{"formula": "Hg3Pb2Se5", "sg": "R3m", "xc": "SevenNet-0 (machine-learned potential)", "remark": "without LO-TO splitting", "highest zone-center phonon frequency [cm-1]": 156}
{"formula": "WPt", "sg": "P4/nmm", "xc": "HSE06", "remark": "without LO-TO splitting", "highest zone-center phonon frequency [cm-1]": 229}